Relaxed structures from a DFT study of Mo on Zr's site at the prismatic ⟨a⟩ edge dislocation in Zr (P63/mmc)

They can include metastable forms and reference structures, such as a clean host or a free molecule. Learned potentials proposed many of the starting structures, and made any amorphous part.

The defect in the dipole's cell (MoZr647), relaxed in PBEsol with the first 418 atoms held:
648
Lattice="42.8226 0 0 1.4974 33.2304 0 0 0 10.2462" pbc="T T T"
Zr 25.672 1.623 0.001
Zr 35.514 1.585 0.002
Zr 22.397 1.718 0.001
Zr 38.797 1.658 0.001
Zr 19.105 1.843 0.001
Zr 42.098 1.768 0.001
Zr 2.595 1.905 0.001
Zr 5.899 1.98 0.001
Zr 9.207 1.999 0
Zr 12.515 1.992 0
Zr 15.815 1.95 0.001
Zr 27.325 4.314 0.002
Zr 30.59 4.271 0.002
Zr 33.858 4.281 0.002
Zr 37.131 4.336 0.002
Zr 24.057 4.397 0.002
Zr 40.414 4.427 0.001
Zr 20.778 4.509 0.001
Zr 0.894 4.551 0.001
Zr 17.471 4.646 0.001
Zr 4.231 4.682 0.001
Zr 7.544 4.727 0
Zr 10.853 4.735 0
Zr 14.162 4.714 0.001
Zr 28.981 7.032 0.002
Zr 32.212 7.011 0.002
Zr 35.45 7.041 0.002
Zr 25.745 7.098 0.002
Zr 38.702 7.116 0.001
Zr 22.488 7.199 0.002
Zr 41.988 7.227 0.001
Zr 19.185 7.325 0.002
Zr 2.51 7.369 0
Zr 5.886 7.537 -0.001
Zr 15.815 7.493 0.002
Zr 9.193 7.571 0
Zr 12.492 7.559 0
Zr 27.467 9.833 0.002
Zr 30.615 9.784 0.002
Zr 33.768 9.786 0.002
Zr 36.917 9.84 0.002
Zr 24.33 9.92 0.002
Zr 40.05 9.937 0.001
Zr 21.213 10.041 0.002
Zr 43.151 10.082 0
Zr 18.153 10.219 0.001
Zr 3.355 10.304 0
Zr 6.324 10.525 0
Zr 15.158 10.459 0
Zr 9.267 10.57 -0.001
Zr 12.204 10.558 0.001
Zr 22.896 12.801 0.002
Zr 41.447 12.831 0.001
Zr 1.659 13.036 0
Zr 19.847 12.976 0.001
Zr 4.687 13.236 0
Zr 16.818 13.181 0.001
Zr 7.727 13.33 0
Zr 10.751 13.344 0
Zr 13.777 13.309 0.001
Zr 42.86 15.772 0.001
Zr 18.414 15.911 0.001
Zr 3.085 15.954 0
Zr 15.351 16.044 0
Zr 6.154 16.076 0
Zr 9.221 16.135 0
Zr 12.281 16.124 0
Zr 1.485 18.677 0.001
Zr 4.565 18.797 0
Zr 16.923 18.771 0
Zr 7.654 18.88 0
Zr 10.747 18.906 0
Zr 13.839 18.861 0
Zr 2.952 21.513 0.001
Zr 6.061 21.604 0
Zr 12.302 21.647 0
Zr 15.416 21.59 0
Zr 9.18 21.653 0
Zr 1.312 24.213 0.001
Zr 4.434 24.31 0.001
Zr 17.028 24.303 0
Zr 7.579 24.374 0
Zr 10.735 24.395 0
Zr 13.888 24.37 0
Zr 2.624 26.989 0.001
Zr 18.805 26.991 0
Zr 5.873 27.066 0.001
Zr 9.109 27.109 0
Zr 12.341 27.111 0
Zr 15.57 27.069 0
Zr 43.692 29.613 0.001
Zr 4.163 29.723 0.001
Zr 17.263 29.738 0
Zr 7.441 29.791 0
Zr 10.717 29.817 0
Zr 13.992 29.8 0
Zr 41.984 32.232 0.001
Zr 22.217 32.285 0.001
Zr 2.478 32.367 0.001
Zr 18.929 32.405 0.001
Zr 5.774 32.464 0.001
Zr 9.064 32.509 0
Zr 12.359 32.514 0
Zr 15.648 32.483 0.001
Zr 37.167 0.782 2.563
Zr 20.722 0.927 2.562
Zr 40.465 0.885 2.563
Zr 0.959 1.019 2.562
Zr 17.437 1.04 2.562
Zr 4.252 1.104 2.562
Zr 7.548 1.144 2.562
Zr 10.858 1.146 2.562
Zr 14.158 1.115 2.562
Zr 28.945 3.427 2.563
Zr 32.221 3.416 2.563
Zr 35.497 3.45 2.563
Zr 25.674 3.481 2.563
Zr 38.778 3.525 2.563
Zr 22.4 3.577 2.563
Zr 42.074 3.641 2.563
Zr 19.111 3.702 2.562
Zr 2.565 3.772 2.562
Zr 5.868 3.815 2.562
Zr 9.192 3.811 2.562
Zr 12.52 3.81 2.562
Zr 15.829 3.793 2.562
Zr 30.59 6.118 2.563
Zr 33.822 6.127 2.563
Zr 24.126 6.227 2.563
Zr 27.36 6.154 2.563
Zr 37.06 6.177 2.563
Zr 20.871 6.325 2.563
Zr 40.314 6.259 2.563
Zr 0.78 6.364 2.562
Zr 4.149 6.444 2.561
Zr 7.514 6.436 2.561
Zr 10.855 6.436 2.562
Zr 14.204 6.439 2.563
Zr 17.565 6.43 2.563
Zr 32.183 8.837 2.564
Zr 25.886 8.916 2.563
Zr 29.029 8.854 2.564
Zr 35.339 8.866 2.564
Zr 38.481 8.937 2.563
Zr 22.765 9.011 2.563
Zr 41.598 9.038 2.562
Zr 19.672 9.122 2.563
Zr 1.852 9.156 2.561
Zr 7.788 9.242 2.561
Zr 10.742 9.245 2.56
Zr 13.693 9.245 2.559
Zr 4.849 9.253 2.56
Zr 16.643 9.253 2.563
Zr 24.39 11.719 2.563
Zr 39.957 11.738 2.563
Zr 21.299 11.835 2.563
Zr 43.042 11.869 2.562
Zr 3.256 12.031 2.561
Zr 18.245 11.991 2.562
Zr 6.252 12.135 2.561
Zr 9.245 12.12 2.561
Zr 12.247 12.128 2.562
Zr 15.234 12.129 2.562
Zr 41.419 14.58 2.563
Zr 19.847 14.716 2.562
Zr 1.649 14.751 2.562
Zr 4.686 14.91 2.562
Zr 16.806 14.877 2.562
Zr 7.721 14.977 2.562
Zr 10.741 14.984 2.562
Zr 13.764 14.97 2.562
Zr 42.862 17.494 2.562
Zr 18.396 17.64 2.562
Zr 3.083 17.668 2.562
Zr 6.146 17.778 2.561
Zr 9.209 17.829 2.561
Zr 12.265 17.821 2.561
Zr 15.333 17.754 2.562
Zr 1.455 20.429 2.563
Zr 16.929 20.532 2.562
Zr 4.534 20.555 2.562
Zr 7.631 20.631 2.562
Zr 13.832 20.615 2.561
Zr 10.731 20.654 2.562
Zr 2.863 23.314 2.562
Zr 6 23.404 2.562
Zr 12.303 23.443 2.561
Zr 15.45 23.387 2.561
Zr 9.15 23.45 2.561
Zr 43.78 26.027 2.563
Zr 4.234 26.131 2.562
Zr 17.187 26.119 2.561
Zr 7.483 26.199 2.562
Zr 10.718 26.221 2.562
Zr 13.95 26.192 2.561
Zr 2.528 28.824 2.562
Zr 18.88 28.819 2.561
Zr 5.808 28.908 2.562
Zr 15.611 28.906 2.561
Zr 9.079 28.956 2.562
Zr 12.346 28.957 2.561
Zr 40.349 31.346 2.563
Zr 20.542 31.496 2.562
Zr 43.67 31.486 2.562
Zr 4.143 31.59 2.562
Zr 17.265 31.596 2.562
Zr 7.425 31.656 2.562
Zr 10.708 31.683 2.562
Zr 13.991 31.662 2.562
Zr 25.672 1.623 5.125
Zr 35.515 1.585 5.125
Zr 22.397 1.718 5.124
Zr 38.797 1.658 5.125
Zr 19.105 1.843 5.124
Zr 42.098 1.768 5.124
Zr 2.595 1.905 5.124
Zr 5.899 1.98 5.124
Zr 9.207 1.999 5.123
Zr 12.515 1.992 5.123
Zr 15.815 1.95 5.124
Zr 27.325 4.314 5.125
Zr 30.59 4.271 5.125
Zr 33.857 4.28 5.125
Zr 37.131 4.336 5.125
Zr 24.057 4.397 5.125
Zr 40.414 4.427 5.124
Zr 20.778 4.509 5.124
Zr 0.894 4.551 5.124
Zr 17.471 4.646 5.124
Zr 4.231 4.682 5.124
Zr 7.544 4.728 5.123
Zr 10.853 4.735 5.123
Zr 14.162 4.714 5.124
Zr 28.981 7.032 5.125
Zr 32.212 7.011 5.125
Zr 35.45 7.041 5.125
Zr 25.745 7.098 5.125
Zr 38.702 7.116 5.125
Zr 22.489 7.199 5.125
Zr 41.988 7.227 5.124
Zr 19.185 7.325 5.125
Zr 2.51 7.369 5.123
Zr 5.886 7.537 5.122
Zr 15.815 7.493 5.125
Zr 9.193 7.571 5.123
Zr 12.492 7.559 5.123
Zr 27.467 9.833 5.125
Zr 30.615 9.784 5.125
Zr 33.768 9.786 5.125
Zr 36.917 9.84 5.125
Zr 24.33 9.92 5.125
Zr 40.05 9.937 5.124
Zr 21.213 10.041 5.125
Zr 43.151 10.082 5.123
Zr 18.153 10.219 5.124
Zr 3.355 10.304 5.123
Zr 6.324 10.525 5.123
Zr 15.158 10.459 5.123
Zr 9.267 10.57 5.123
Zr 12.204 10.558 5.124
Zr 22.896 12.801 5.125
Zr 41.447 12.831 5.124
Zr 1.659 13.036 5.123
Zr 19.847 12.975 5.125
Zr 4.687 13.236 5.123
Zr 16.818 13.181 5.124
Zr 7.727 13.33 5.123
Zr 10.75 13.344 5.123
Zr 13.776 13.309 5.124
Zr 42.86 15.772 5.124
Zr 18.414 15.911 5.124
Zr 3.085 15.954 5.123
Zr 15.351 16.044 5.124
Zr 6.154 16.076 5.123
Zr 9.221 16.135 5.123
Zr 12.281 16.124 5.123
Zr 1.485 18.677 5.124
Zr 4.565 18.797 5.123
Zr 16.923 18.771 5.124
Zr 7.654 18.88 5.123
Zr 10.747 18.906 5.123
Zr 13.839 18.861 5.123
Zr 2.952 21.513 5.124
Zr 6.061 21.604 5.123
Zr 12.302 21.647 5.123
Zr 15.416 21.59 5.123
Zr 9.18 21.653 5.123
Zr 1.312 24.213 5.125
Zr 4.434 24.31 5.124
Zr 17.028 24.303 5.123
Zr 7.579 24.374 5.123
Zr 10.735 24.395 5.123
Zr 13.888 24.37 5.123
Zr 2.624 26.989 5.124
Zr 18.805 26.991 5.123
Zr 5.873 27.066 5.124
Zr 9.109 27.109 5.123
Zr 12.341 27.111 5.123
Zr 15.57 27.069 5.123
Zr 43.693 29.613 5.124
Zr 4.163 29.723 5.124
Zr 17.263 29.738 5.123
Zr 7.441 29.791 5.123
Zr 10.717 29.817 5.123
Zr 13.992 29.8 5.123
Zr 41.984 32.232 5.124
Zr 22.217 32.285 5.124
Zr 2.478 32.367 5.124
Zr 18.929 32.405 5.124
Zr 5.774 32.464 5.124
Zr 9.064 32.509 5.124
Zr 12.359 32.514 5.123
Zr 15.648 32.483 5.124
Zr 37.167 0.782 7.686
Zr 20.722 0.927 7.685
Zr 40.465 0.885 7.686
Zr 0.959 1.019 7.685
Zr 17.437 1.04 7.685
Zr 4.252 1.104 7.685
Zr 7.547 1.144 7.685
Zr 10.857 1.146 7.685
Zr 14.158 1.115 7.685
Zr 28.945 3.427 7.686
Zr 32.221 3.416 7.686
Zr 35.497 3.45 7.686
Zr 25.674 3.481 7.686
Zr 38.778 3.526 7.686
Zr 22.4 3.577 7.686
Zr 42.074 3.641 7.686
Zr 19.111 3.702 7.685
Zr 2.565 3.772 7.686
Zr 5.868 3.815 7.685
Zr 9.192 3.811 7.685
Zr 12.52 3.81 7.685
Zr 15.829 3.793 7.685
Zr 30.59 6.118 7.686
Zr 33.822 6.127 7.686
Zr 24.126 6.227 7.686
Zr 27.36 6.154 7.686
Zr 37.06 6.177 7.686
Zr 20.871 6.325 7.686
Zr 40.314 6.259 7.686
Zr 0.78 6.364 7.685
Zr 4.149 6.444 7.684
Zr 7.513 6.436 7.684
Zr 10.855 6.436 7.685
Zr 14.203 6.439 7.686
Zr 17.565 6.43 7.686
Zr 32.183 8.837 7.687
Zr 25.886 8.916 7.686
Zr 29.029 8.854 7.687
Zr 35.339 8.866 7.687
Zr 38.481 8.937 7.686
Zr 22.765 9.011 7.686
Zr 41.598 9.038 7.685
Zr 19.672 9.122 7.686
Zr 1.852 9.156 7.684
Zr 7.788 9.242 7.684
Zr 10.742 9.245 7.683
Zr 13.693 9.245 7.682
Zr 4.849 9.253 7.683
Zr 16.643 9.253 7.686
Zr 24.39 11.719 7.686
Zr 39.957 11.738 7.686
Zr 21.299 11.835 7.686
Zr 43.042 11.869 7.685
Zr 3.256 12.031 7.684
Zr 18.245 11.991 7.685
Zr 6.252 12.135 7.684
Zr 9.245 12.12 7.684
Zr 12.247 12.129 7.685
Zr 15.234 12.129 7.685
Zr 41.419 14.58 7.686
Zr 19.847 14.716 7.685
Zr 1.649 14.751 7.685
Zr 4.686 14.91 7.685
Zr 16.806 14.877 7.685
Zr 7.721 14.977 7.685
Zr 10.741 14.984 7.685
Zr 13.764 14.969 7.685
Zr 42.862 17.494 7.685
Zr 18.396 17.64 7.685
Zr 3.083 17.668 7.685
Zr 6.146 17.778 7.684
Zr 9.209 17.829 7.684
Zr 12.265 17.821 7.684
Zr 15.333 17.754 7.685
Zr 1.455 20.429 7.686
Zr 16.929 20.532 7.684
Zr 4.534 20.555 7.685
Zr 7.631 20.631 7.685
Zr 13.832 20.615 7.684
Zr 10.731 20.654 7.685
Zr 2.863 23.314 7.685
Zr 6 23.404 7.685
Zr 12.303 23.443 7.684
Zr 15.45 23.387 7.684
Zr 9.15 23.45 7.684
Zr 43.78 26.027 7.686
Zr 4.234 26.131 7.685
Zr 17.187 26.119 7.684
Zr 7.483 26.199 7.685
Zr 10.719 26.221 7.684
Zr 13.95 26.192 7.684
Zr 2.528 28.824 7.685
Zr 18.88 28.819 7.685
Zr 5.808 28.908 7.685
Zr 15.611 28.906 7.684
Zr 9.079 28.956 7.684
Zr 12.346 28.957 7.685
Zr 40.349 31.346 7.686
Zr 20.542 31.496 7.685
Zr 43.67 31.486 7.686
Zr 4.143 31.59 7.685
Zr 17.265 31.596 7.685
Zr 7.425 31.656 7.685
Zr 10.708 31.683 7.685
Zr 13.991 31.662 7.685
Zr 32.23 1.546 0.003
Zr 28.944 1.562 -0.001
Zr 29.078 12.606 0
Zr 32.18 12.573 0.001
Zr 35.274 12.617 0.001
Zr 25.977 12.679 0.001
Zr 38.37 12.699 0.001
Zr 33.68 15.419 0
Zr 36.749 15.479 0.002
Zr 24.5 15.563 0.004
Zr 39.816 15.589 0.002
Zr 21.458 15.735 0.004
Zr 26.081 18.312 0.023
Zr 32.121 18.279 0.006
Zr 35.149 18.271 0.004
Zr 38.203 18.343 0.002
Zr 23.047 18.491 -0.001
Zr 41.247 18.51 0
Zr 27.617 21.027 0.017
Zr 33.594 21.139 0.006
Zr 39.627 21.224 0.001
Zr 21.598 21.378 0
Zr 42.68 21.389 0.003
Zr 18.514 21.499 0.002
Zr 38.036 23.969 0.005
Zr 23.29 24.094 0.017
Zr 41.046 24.099 0
Zr 28.751 26.773 0.024
Zr 32.083 26.789 0.006
Zr 38.812 26.787 0.002
Zr 22.068 26.883 0.012
Zr 42.166 26.888 0.002
Zr 27.101 29.413 0.007
Zr 33.743 29.415 0.011
Zr 37.08 29.422 0.002
Zr 40.377 29.477 0
Zr 20.536 29.636 0.001
Zr 28.776 32.105 0.001
Zr 32.079 32.081 0
Zr 35.393 32.087 0.002
Zr 38.69 32.142 0.003
Zr 25.502 32.172 0.001
Zr 30.547 21.214 0.144
Zr 26.341 23.924 0.073
Zr 32.124 23.978 0.129
Zr 27.291 0.738 2.562
Zr 30.576 0.716 2.563
Zr 33.877 0.726 2.563
Zr 24.012 0.808 2.562
Zr 27.495 11.633 2.563
Zr 30.61 11.581 2.563
Zr 33.735 11.583 2.563
Zr 36.85 11.645 2.563
Zr 32.16 14.32 2.563
Zr 25.982 14.444 2.562
Zr 29.07 14.361 2.563
Zr 35.249 14.376 2.563
Zr 38.336 14.46 2.563
Zr 22.903 14.564 2.563
Zr 30.626 17.085 2.562
Zr 33.666 17.119 2.562
Zr 27.554 17.161 2.562
Zr 36.737 17.188 2.563
Zr 24.48 17.315 2.562
Zr 39.811 17.307 2.563
Zr 21.44 17.492 2.562
Zr 29.098 19.846 2.562
Zr 35.161 19.935 2.563
Zr 32.143 19.96 2.562
Zr 38.203 20.025 2.563
Zr 26.091 20.094 2.562
Zr 41.234 20.234 2.563
Zr 23.083 20.257 2.562
Zr 20.022 20.414 2.561
Mo 31.036 22.702 2.562
Zr 33.659 22.703 2.563
Zr 36.585 22.725 2.562
Zr 28.27 22.756 2.562
Zr 24.901 22.956 2.562
Zr 39.552 22.977 2.564
Zr 21.762 23.17 2.561
Zr 42.58 23.183 2.563
Zr 18.612 23.297 2.561
Zr 30.448 25.51 2.563
Zr 33.759 25.699 2.563
Zr 37.058 25.709 2.564
Zr 27.107 25.759 2.561
Zr 23.792 25.883 2.562
Zr 40.449 25.895 2.563
Zr 20.455 26.01 2.561
Zr 28.805 28.501 2.562
Zr 32.056 28.488 2.563
Zr 35.403 28.517 2.563
Zr 25.465 28.562 2.562
Zr 38.718 28.563 2.563
Zr 22.16 28.71 2.562
Zr 42.052 28.707 2.563
Zr 30.425 31.229 2.563
Zr 33.728 31.239 2.563
Zr 27.133 31.264 2.562
Zr 37.047 31.262 2.563
Zr 23.84 31.366 2.562
Zr 30.547 21.214 4.978
Zr 32.124 23.979 5
Zr 32.229 1.546 5.124
Zr 28.944 1.562 5.127
Zr 29.078 12.606 5.126
Zr 32.18 12.573 5.124
Zr 35.275 12.617 5.125
Zr 25.977 12.679 5.125
Zr 38.37 12.699 5.125
Zr 30.642 15.398 5.129
Zr 33.68 15.419 5.125
Zr 27.565 15.45 5.127
Zr 36.749 15.479 5.125
Zr 24.501 15.563 5.122
Zr 39.816 15.589 5.125
Zr 21.458 15.735 5.121
Zr 29.129 18.209 5.127
Zr 26.081 18.312 5.102
Zr 32.121 18.279 5.117
Zr 35.149 18.271 5.12
Zr 38.203 18.343 5.124
Zr 23.047 18.491 5.125
Zr 41.247 18.51 5.125
Zr 19.995 18.652 5.128
Zr 27.617 21.028 5.107
Zr 33.594 21.138 5.119
Zr 36.608 21.096 5.133
Zr 39.627 21.224 5.126
Zr 21.598 21.378 5.123
Zr 42.679 21.389 5.124
Zr 18.515 21.499 5.121
Zr 26.341 23.924 5.051
Zr 35.099 24.006 5.135
Zr 38.036 23.969 5.124
Zr 23.29 24.094 5.106
Zr 41.046 24.099 5.128
Zr 20.173 24.206 5.124
Zr 25.378 26.755 5.137
Zr 28.752 26.773 5.1
Zr 32.083 26.79 5.119
Zr 35.444 26.806 5.13
Zr 38.813 26.786 5.125
Zr 22.067 26.883 5.112
Zr 42.166 26.888 5.125
Zr 27.102 29.413 5.117
Zr 30.412 29.415 5.136
Zr 33.743 29.415 5.114
Zr 37.08 29.422 5.124
Zr 23.825 29.5 5.127
Zr 40.377 29.477 5.125
Zr 20.536 29.636 5.123
Zr 28.776 32.105 5.125
Zr 32.079 32.081 5.125
Zr 35.393 32.086 5.124
Zr 38.69 32.142 5.124
Zr 25.502 32.172 5.124
Zr 24.639 21.219 5.153
Zr 29.204 24.003 5.303
Zr 27.285 0.738 7.686
Zr 30.583 0.716 7.686
Zr 33.878 0.728 7.686
Zr 24.009 0.808 7.685
Zr 27.495 11.632 7.686
Zr 30.611 11.579 7.686
Zr 33.736 11.581 7.686
Zr 36.85 11.645 7.686
Zr 32.165 14.316 7.686
Zr 25.978 14.444 7.686
Zr 29.065 14.365 7.686
Zr 35.252 14.375 7.686
Zr 38.337 14.463 7.686
Zr 22.9 14.559 7.686
Zr 30.631 17.115 7.685
Zr 33.668 17.121 7.686
Zr 27.546 17.174 7.685
Zr 36.733 17.191 7.686
Zr 24.486 17.29 7.685
Zr 39.809 17.308 7.686
Zr 21.44 17.474 7.685
Zr 29.139 19.887 7.685
Zr 32.099 19.934 7.685
Zr 35.124 19.92 7.686
Zr 26.08 19.992 7.685
Zr 38.195 20.025 7.686
Zr 23.046 20.242 7.684
Zr 41.229 20.235 7.686
Zr 20.008 20.424 7.685
Zr 27.713 22.657 7.685
Zr 30.702 22.676 7.684
Zr 33.617 22.686 7.685
Zr 36.556 22.729 7.686
Zr 39.534 22.976 7.687
Zr 24.809 23.05 7.685
Zr 21.744 23.177 7.684
Zr 42.576 23.18 7.686
Zr 18.601 23.296 7.684
Zr 27.162 25.654 7.685
Zr 30.47 25.739 7.685
Zr 33.764 25.692 7.686
Zr 37.06 25.706 7.687
Zr 23.707 25.9 7.684
Zr 40.451 25.896 7.687
Zr 20.439 26.022 7.684
Zr 28.753 28.506 7.685
Zr 32.104 28.503 7.686
Zr 35.404 28.527 7.686
Zr 25.47 28.558 7.685
Zr 38.714 28.56 7.686
Zr 22.153 28.704 7.685
Zr 42.053 28.707 7.686
Zr 30.422 31.243 7.686
Zr 33.74 31.235 7.686
Zr 27.123 31.26 7.686
Zr 37.053 31.264 7.686
Zr 23.836 31.368 7.685
Zr 29.204 24.004 10.068
Zr 30.642 15.398 10.243
Zr 27.565 15.451 10.245
Zr 29.129 18.209 10.243
Zr 19.995 18.652 10.243
Zr 36.608 21.096 10.239
Zr 24.639 21.219 10.218
Zr 35.099 24.006 10.239
Zr 20.172 24.205 10.245
Zr 25.377 26.755 10.233
Zr 35.444 26.806 10.243
Zr 30.412 29.415 10.236
Zr 23.825 29.5 10.244
